Simulation summary

When the reaction O-H* + AlHMe2 → O-AlHMe* + CH4 (AlHMe2 = hydridodimethylaluminium) on amorphous SiO2 with 4.1 OH per nm² (1.45 nm² cell) is calculated with r2SCAN+rVV10 (remark: not checked against measurements; one patch of a glass that a learned potential made; the gaseous product is hardly bound there; the slab has a lower form), the reaction energy (from the separated reactants to the adsorbed products) is -2.14 eV.

When H2 adsorbed on a full inhibitor layer of diethyl sulfide (bound by Et2S → C2H5S* + C2H5*; 2.2 per nm²) on bare TiN(100) (1.78 nm² cell, gas at 10 Pa) is calculated with transition-state theory on r2SCAN+rVV10 (remark: this method missed its lab check on layers' densities and losses), the log10 of the equilibrium fractional coverage by the intact molecule, ignoring reactions (250 °C) is -9.3.

We ran r2SCAN+rVV10 on the reaction O-H* + GaMe3 → O-GaMe2* + CH4 (GaMe3 = trimethylgallium) at a full inhibitor layer of butanethiol (bound by BuSH + OH* → C4H9S* + H2O; 3.3 per nm²) on amorphous HfO2 surface bearing 6.7 OH groups per nm² (cell footprint 1.19 nm²) (remark: not checked against measurements; one patch of a glass that a learned potential made) and found that its transition-state energy (relative to the separated reactants) is 0.10 eV, its activation barrier (from the adsorbed state) is 1.07 eV, its shift of the transition-state energy by the inhibitor (inhibited less uninhibited surface, each at its best site) is 0.75 eV, its reaction energy (from the separated reactants to the adsorbed products) is -1.09 eV and its reaction energy (from the separated reactants to the separated products) is -0.86 eV.